{"compound": "Cu", "space_group": "Fm-3m", "system": "solute Au on the (111) surface, unreconstructed, with the A step (close-packed, with a square microfacet), on the vicinal (557) surface with terraces 12.4 Å wide, one Au per 7.6 Å of step", "method": "RPBE on rescaled PBEsol geometries", "remark": "the same calculation in r2SCAN+rVV10 missed its lab check; the binding is too near zero to tell its sign", "binding energy to the step (from its best terrace site to its best step site, positive if it gathers at steps) [eV]": 0.05, "change in the step energy per length (on moving the Au from the terrace to the step) [meV/Å]": -7, "log10 of the ratio of its best step site's occupancy to its best terrace site's (dilute Boltzmann estimate at 25 °C)": 0.9, "log10 of the ratio of its best step site's occupancy to its best terrace site's (dilute Boltzmann estimate at 200 °C)": 0.6, "log10 of the ratio of its best step site's occupancy to its best terrace site's (dilute Boltzmann estimate at 400 °C)": 0.4}